First-principles data

- GdCu6 (space group Pnma): r2SCAN meta-GGA gadolinium 5d density of states at the Fermi energy per eV per gadolinium atom 0.79, gadolinium 4f density of states at the Fermi energy per eV per gadolinium atom 0.045, copper 3d density of states at the Fermi energy per eV per copper atom 0.094
- WRu3 (space group Imm2): r2SCAN meta-GGA ρ × λ (worst axis) 8.11 ×10⁻¹⁶ Ω m²
- La3Mg3Pt2Cu (space group P-62m): r2SCAN meta-GGA avg. Bader charge (La) 1.33 e, avg. Bader charge (Mg) 1.24 e, avg. Bader charge (Pt) -2.41 e, avg. Bader charge (Cu) -2.88 e
- SrMg3Rh (space group Pm-3m): r2SCAN meta-GGA dNN(Mg–Rh) 2.52 Å, dNN(Sr–Mg) 3.57 Å